Computed values

Q: What does r2SCAN+rVV10 shifted to the HSE06 gap give for ReAg₂Cl₆ (space group #148)?
A: The refractive index at long wavelengths is 2.13, the electronic permittivity is 4.53, the refractive index at 589 nm is 2.25, the birefringence at long wavelengths is 0.066, the birefringence at 589 nm is 0.092 and the onset of direct absorption at 1 per μm is 2.78 eV.

Task: estimate the r2SCAN+rVV10 shifted to the HSE06 gap result for C₁₅H₁₃N₃O₃ (space group #2).
Answer: refractive index at long wavelengths 1.84, electronic permittivity 3.38, refractive index at 589 nm 1.96, birefringence at long wavelengths 0.315, birefringence at 589 nm 0.464 and onset of direct absorption at 1 per μm 2.48 eV

Task: estimate the r2SCAN+rVV10 shifted to the HSE06 gap result for PbKBr₃ (space group #161).
Answer: refractive index at long wavelengths 1.99, electronic permittivity 3.95, refractive index at 589 nm 2.09, birefringence at long wavelengths 0.021, birefringence at 589 nm 0.024 and Abbe number 12

Task: estimate the r2SCAN shifted to the HSE06 gap + SOC result for NbBiSr₂O₆ (space group #99).
Answer: refractive index at long wavelengths 2.15, electronic permittivity 4.63, refractive index at 589 nm 2.28, birefringence at long wavelengths 0.090, birefringence at 589 nm 0.181 and Abbe number 8.4